Simulation summary

hexagonal LaNi$_{2}$Rh$_{3}$ [P6/mmm] by r²SCAN -> imaginary part of the dielectric constant due to interband transitions at 0.5 eV 105, imaginary part of the dielectric constant due to interband transitions at 0.75 eV 59, imaginary part of the dielectric constant due to interband transitions at 1 eV 47, imaginary part of the dielectric constant due to interband transitions at 1.25 eV 46, imaginary part of the dielectric constant due to interband transitions at 1.5 eV 36, imaginary part of the dielectric constant due to interband transitions at 2 eV 26
C16H8Cl2N6NiO4 [P-1] by r2SCAN+rVV10 -> ratio of bulk to shear moduli (K/G) 2.12, longitudinal acoustic velocity 4.91 km/s, transverse sound velocity 2.64 km/s, average elastic wave velocity v$_{m}$ 2.95 km/s, characteristic Debye temperature Θ 407 K, minimum lattice thermal conductivity κ$_{min}$ 1.2 W/mK
hexagonal Mg$_{3}$(BO$_{3}$)F$_{3}$ [P6$_{3}$/m] by r²SCAN -> magnitude of the B quadrupole coupling constant 2.79 MHz, highest B NQR frequency 1.40 MHz, main component V$_{zz}$ of the EFG tensor at O -6.36 ×10²¹ V/m², asymmetry parameter of the electric field gradient at O 0.91, magnitude of the O quadrupole coupling constant 3.94 MHz, highest O NQR frequency 1.06 MHz
rhombohedral CsTmO$_{2}$ [R$\bar{3}$m] by HSE06 (remark: 4f levels left out) -> calculated bandgap 3.89 eV
YZrAu4Zn2 [P4/mmm] by r²SCAN -> N(E$_{F}$) 0.48 per eV per atom
Mn2SbAs [P-6m2] by r²SCAN -> imaginary part of the dielectric constant due to interband transitions at 0.5 eV 97, imaginary part of the dielectric constant due to interband transitions at 0.75 eV 63, imaginary part of the dielectric constant due to interband transitions at 1 eV 29, imaginary part of the dielectric constant due to interband transitions at 1.25 eV 20, imaginary part of the dielectric constant due to interband transitions at 1.5 eV 17, imaginary part of the dielectric constant due to interband transitions at 2 eV 12
monoclinic Na$_{3}$PmBi$_{2}$Te$_{6}$ [C2/m] by r2SCAN+rVV10 -> distance between the nearest bismuth and tellurium atoms 3.14 angstrom, distance between the nearest promethium and tellurium atoms 3.16 angstrom, distance between the nearest sodium and tellurium atoms 3.19 angstrom
rhombohedral Ti$_{6}$ZnC [R$\bar{3}$] by r²SCAN -> distance between the nearest titanium and carbon atoms 2.07 angstrom, distance between the nearest titanium and zinc atoms 2.89 angstrom
tetragonal TiCrMn$_{2}$ [P4/mmm] by r²SCAN -> small-sphere absorption in water over the 400–700 nm range 15 μm²/μm³, small-sphere absorption in water over the 700–1350 nm range 7.6 μm²/μm³
orthorhombic TiIn$_{2}$ [Cmmm] by r²SCAN -> N(E$_{F}$) 0.45 per eV per atom
Pu2Br2F3 [C2/m] by r2SCAN+U -> main component V$_{zz}$ of the EFG tensor at Br 11.8 ×10²¹ V/m², asymmetry parameter of the electric field gradient at Br 0.19, magnitude of the Br quadrupole coupling constant 88.0 MHz, highest Br NQR frequency 44.3 MHz
monoclinic Co$_{5}$O$_{8}$ [C2] by HSE06 -> calculated smallest valence-to-conduction band separation at the same k-point 2.08 eV